| crystal | space group | system | method | atomic volume [A^3/atom] |
|---|---|---|---|---|
| Ti2WMoS2Se6 | Pmm2 | +2% biaxial strain in the (010) plane | r2SCAN+D3(BJ) | 21.1 |
| Ag2PbSe2Te | Cmc21 | - | r²SCAN | 30.8 |